Calculated properties

titanium disilicide (TiSi2) (Fddd), Ti vacancy, a < b < c by RPBE + dilute-defect thermodynamics with r2SCAN vibrations (remark: the same calculation in r2SCAN missed its lab check on diffusion in compounds) -> log₁₀ of the thermal-equilibrium defect concentration per lattice site at 400 °C at exact stoichiometry -15.6, log10 of the equilibrium defect concentration per lattice site at 400 °C with 0.2 at.% excess Si -5.6, log10 of the equilibrium defect concentration per lattice site at 400 °C with 0.2 at.% excess Ti -24.4
rhodium aluminide (RhAl) (Pm-3m), antisite Al on the Rh sublattice by RPBE + dilute-defect thermodynamics with r2SCAN vibrations (remark: not checked against measurements) -> log₁₀ of the thermal-equilibrium defect concentration per lattice site at 400 °C at exact stoichiometry -20.5, log10 of the equilibrium defect concentration per lattice site at 400 °C with 0.2 at.% excess Al -11.0, log10 of the equilibrium defect concentration per lattice site at 400 °C with 0.2 at.% excess Rh -29.9
hafnium monosilicide (HfSi) (Pnma), native Si interstitial, lowest-energy non-dumbbell interstitial found, in an open site by RPBE + dilute-defect thermodynamics with r2SCAN vibrations (remark: not checked against measurements) -> log₁₀ of the thermal-equilibrium defect concentration per lattice site at 400 °C at exact stoichiometry -30.7, log10 of the equilibrium defect concentration per lattice site at 400 °C with 0.2 at.% excess Hf -42.8, log10 of the equilibrium defect concentration per lattice site at 400 °C with 0.2 at.% excess Si -22.3
tantalum disilicide (TaSi2) (P6_222), native Ta interstitial, (Ta-Si)_Si dumbbell interstitial, roughly ∥ ⟨1-22⟩ by r2SCAN + dilute-defect thermodynamics with r2SCAN vibrations (remark: not checked against measurements) -> log₁₀ of the thermal-equilibrium defect concentration per lattice site at 400 °C at exact stoichiometry -48.7, log10 of the equilibrium defect concentration per lattice site at 400 °C with 0.2 at.% excess Si -61.0, log10 of the equilibrium defect concentration per lattice site at 400 °C with 0.2 at.% excess Ta -34.7
Ni5Al3 (Cmmm), native Ni interstitial, Ni-Ni dumbbell on Ni site, roughly along ⟨001⟩, a < b setting by PBEsol + dilute-defect thermodynamics with r2SCAN vibrations (remark: not checked against measurements) -> log₁₀ of the thermal-equilibrium defect concentration per lattice site at 400 °C at exact stoichiometry -26.0, log10 of the equilibrium defect concentration per lattice site at 400 °C with 0.2 at.% excess Al -26.5, log10 of the equilibrium defect concentration per lattice site at 400 °C with 0.2 at.% excess Ni -25.5
Pd2Al3 (P-3m1), antisite Pd on the Al sublattice, site symmetry -3m., multiplicity 1 by PBEsol + dilute-defect thermodynamics with r2SCAN vibrations (remark: not checked against measurements) -> log₁₀ of the thermal-equilibrium defect concentration per lattice site at 400 °C at exact stoichiometry -20.2, log10 of the equilibrium defect concentration per lattice site at 400 °C with 0.2 at.% excess Al -21.2, log10 of the equilibrium defect concentration per lattice site at 400 °C with 0.2 at.% excess Pd -19.3
Al2Y (Fd-3m), Y vacancy by PBEsol + dilute-defect thermodynamics with r2SCAN vibrations (remark: the same calculation in r2SCAN missed its lab check on diffusion in compounds) -> log₁₀ of the thermal-equilibrium defect concentration per lattice site at 400 °C at exact stoichiometry -14.3, log10 of the equilibrium defect concentration per lattice site at 400 °C with 0.2 at.% excess Al -8.7, log10 of the equilibrium defect concentration per lattice site at 400 °C with 0.2 at.% excess Y -20.0
ZrSi (Cmcm), Zr vacancy by RPBE + dilute-defect thermodynamics with r2SCAN vibrations (remark: the same calculation in r2SCAN missed its lab check on diffusion in compounds) -> log₁₀ of the thermal-equilibrium defect concentration per lattice site at 400 °C at exact stoichiometry -15.2, log10 of the equilibrium defect concentration per lattice site at 400 °C with 0.2 at.% excess Si -6.8, log10 of the equilibrium defect concentration per lattice site at 400 °C with 0.2 at.% excess Zr -28.0
dihafnium silicide (Hf2Si) (I4/mcm), Si vacancy by PBEsol + dilute-defect thermodynamics with r2SCAN vibrations (remark: the same calculation in r2SCAN missed its lab check on diffusion in compounds) -> log₁₀ of the thermal-equilibrium defect concentration per lattice site at 400 °C at exact stoichiometry -18.4, log10 of the equilibrium defect concentration per lattice site at 400 °C with 0.2 at.% excess Hf -4.7, log10 of the equilibrium defect concentration per lattice site at 400 °C with 0.2 at.% excess Si -29.0
Re2Al (I4/mmm), Re on Al's site by r2SCAN + dilute-defect thermodynamics with r2SCAN vibrations (remark: not checked against measurements) -> log₁₀ of the thermal-equilibrium defect concentration per lattice site at 400 °C at exact stoichiometry -10.0, log10 of the equilibrium defect concentration per lattice site at 400 °C with 0.2 at.% excess Al -17.2, log10 of the equilibrium defect concentration per lattice site at 400 °C with 0.2 at.% excess Re -2.7
Al3Y (P6_3/mmc), Y vacancy by PBEsol + dilute-defect thermodynamics with r2SCAN vibrations (remark: the same calculation in r2SCAN missed its lab check on diffusion in compounds) -> log₁₀ of the thermal-equilibrium defect concentration per lattice site at 400 °C at exact stoichiometry -14.4, log10 of the equilibrium defect concentration per lattice site at 400 °C with 0.2 at.% excess Al -7.7, log10 of the equilibrium defect concentration per lattice site at 400 °C with 0.2 at.% excess Y -24.4
AuAl (P21/m), interstitial Al, Al-Al dumbbell on Al's site, oriented about ⟨010⟩, cell with β = 92° by RPBE + dilute-defect thermodynamics with r2SCAN vibrations (remark: not checked against measurements) -> log₁₀ of the thermal-equilibrium defect concentration per lattice site at 400 °C at exact stoichiometry -11.9, log10 of the equilibrium defect concentration per lattice site at 400 °C with 0.2 at.% excess Al -10.7, log10 of the equilibrium defect concentration per lattice site at 400 °C with 0.2 at.% excess Au -13.9